Computed values

| compound | symmetry | theory | strongest infrared line [cm-1] | strongest infrared line's intensity [km/mol] | total infrared intensity [km/mol] | highest polar longitudinal frequency [cm-1] |
|---|---|---|---|---|---|---|
| BaCa2(CO3)2F2 | Cmcm | r2SCAN | 1484 | 2219 | 6684 | 1567 |